With DFT-PBE, we obtain for nickel zinc cadmium oxide (Ni₄ZnCdO₈) [I4̄, #82] (remark: doubtful: it includes the strain energy of another functional's geometry) a mixing energy relative to Ni₂ZnO₄ and Ni₂CdO₄ in the I41/a structure of 13.08 meV atom⁻¹.